DFT results

Calculations on the (10-10) facet of Mg3RhPt2In3 [P-62m] (20.0 Å film) with DFT-PBEsol yield a D(E) averaged from about 0.2 eV below to about 0.2 eV above E_F of 0.466 states/eV per atom.

With DFT-PBEsol, we obtain for MoGeSi [P4/nmm] a D(E) averaged from about 0.2 eV below to about 0.2 eV above E_F of 0.132 states/eV per atom, a Voigt–Reuss–Hill shear modulus of 138.9 GPa, a Young's modulus (Voigt–Reuss–Hill average) of 334.3 GPa, a single-crystal elastic constant C11 of 326.4 GPa, a single-crystal elastic constant C12 of 124.7 GPa and a single-crystal elastic constant C13 of 93.81 GPa.